Simulation summary

HSE06 hybrid DFT predicts that monoclinic NdH2O2Cl(0 1 0) surface in P2_1/m, no. 11 (3.8 Å slab) has an IP of 7.45 eV.
HSE06 hybrid DFT predicts that rhombohedral AcTlSe2(11-20) surface in R-3m, no. 166 (4.5 Å slab) has an electron affinity χ of 2.22 eV.
r2SCAN meta-GGA gives an iron-for-rhodium substitution (Fe_Rh) in tetragonal ScRhPtSn in I-4m2, no. 119 (1 in every 8 substituted) a lattice parameter a of 4.213 Å, a c-axis length of 7.559 Å, a mean distance between the dopant and its 12 nearest neighbours of 2.853 Å and a ΔV_atom/V_atom of -0.522 %.
DFT-LDA predicts that tetragonal RuRh4Al5 in P4/mmm, no. 123 has an average DOS within approximately ±0.2 eV of the Fermi level of 0.228 states/eV per atom.
r2SCAN-L gives a neutral Se-on-Te antisite (site 1 of 3) in Pb2Sn2SeTe3 in P1 (32-atom cell) a calculated largest spacing between adjacent energy levels near the Fermi level of 0.440 eV and a calculated E_LUMO − E_HOMO of 0.440 eV.
DFT (PBEsol) predicts that orthorhombic KNaPdS2 in Cmc2_1, no. 36 has an E_form of -0.91 eV per atom.
PBEsol+DMFT predicts that a neutral Ni-on-Co antisite in CoNi2 in Immm (27-atom cell) has a largest lasting magnetic moment of any d shell in the paramagnetic regime of 1.241 μ_B and a maximum equal-time d-shell moment of 1.740 μ_B.
r2SCAN+D3(BJ)-ATM predicts that orthorhombic BaSr2RhO5(0 1 0) surface in Immm, no. 71 (8.9 Å slab) has a surface energy σ of 1.66 J/m2.
r2SCAN+rVV10 predicts that neutral tin on the nickel site (Sn_Ni) in cubic Y12Ni6Sn in Im-3, no. 204 (38-atom supercell, referenced to the pure elements) has a ΔEf of -0.30 eV.
vdW-DF-C09 predicts that the (100) surface of ReCr2O6 in P42/mnm (9.0 Å film) (remark: doubtful: it includes the strain energy of another functional's geometry) has a surface energy σ of 1.87 J/m2.
WC gives a silver-for-aluminum substitution (Ag_Al) in hexagonal AlB2 in P6/mmm, no. 191 (1 in every 24 substituted) an average DOS within approximately ±0.4 eV of the Fermi level of 0.130 states/eV per atom.
DFT (PBEsol) predicts that neutral arsenic on the gallium site (As_Ga) (site 2 of 6) in orthorhombic Ga6AlP4As3 in Imm2, no. 44 (28-atom supercell, referenced to the pure elements) has a ΔEf of 2.27 eV.
DFT (PBEsol) gives a platinum-for-nickel substitution (Pt_Ni) in trigonal RuNiCu8Al2 in P3m1, no. 156 (1 in every 4 substituted) an energy of substitution of -0.28 eV.
rVV10 predicts that a sheet of AlAsSiS in P3m1 (2 layers) has a cleaving energy of 0.33 J/m2.
DFT (PBEsol) gives the (110) surface of Ti5Co4Cu in P4/mmm (8.3 Å film) a net magnetic moment μ of 0.00 Bohr magnetons per atom.
HSE06 hybrid DFT gives a neutral copper interstitial (Cu_i) in monoclinic Mg3CdZn4S8 in Cm, no. 8 (supercell of 32 atoms) a calculated E_LUMO − E_HOMO of 0.000 eV.
PET-OMat-S (machine-learned potential) predicts that a neutral silicon vacancy defect (Vac_Si) (5-fold site) in tetragonal La2Ir4GaSi3 in P-4m2, no. 115 (30-atom supercell, referenced to the pure elements) has a ΔEf of 3.32 eV.
MACE-MPA-0 (machine-learned potential) gives BaAuIn3 in I4mm a C44 of 21.47 GPa, a Poisson's ratio (Voigt–Reuss–Hill average) of 0.307, a polycrystalline longitudinal elastic wave velocity vl of 2.770 km s⁻¹, a polycrystalline transverse sound velocity of 1.461 km s⁻¹ and a Debye temperature (elastic) of 158.7 K.
vdW-DF-cx gives Ru2Ir3Zn in P4/mmm an average DOS within approximately ±0.2 eV of the Fermi level of 0.729 states/eV per atom.
PBEsol+U predicts that orthorhombic NiV2O6(0 1 0) surface in Amm2, no. 38 (8.0 Å slab) has an IP of 7.05 eV.
r2SCAN+D3(BJ)-ATM gives neutral silver on the selenium site (Ag_Se) in tetragonal Ba2Ag2SeTeF2 in P4mm, no. 99 (supercell of 32 atoms) (remark: doubtful) a total magnetic moment per cell of 1 μ_B.
vdW-DF3-opt2 gives a neutral Cu interstitial in Bi2Se3 in P-1 (30-atom cell, Bi-rich) (remark: doubtful: it includes the strain energy of another functional's geometry) a ΔEf of 0.73 eV.
DFT (PBEsol) predicts that monoclinic SrMgAgAuZn in C2, no. 5 has an average DOS within approximately ±0.4 eV of the Fermi level of 0.472 states/eV per atom and a mixing energy relative to SrMgAg2Zn and SrMgAu2Zn in the Imm2 structure of -24.82 meV per atom.
PET-OMat-S (machine-learned potential) predicts that a copper-for-cobalt substitution (Cu_Co) (next to 8 Co and 4 Nb) in tetragonal TaNbCo5Ni in P4/mmm, no. 123 (1 in every 20 substituted) has an energy of substitution of 0.40 eV.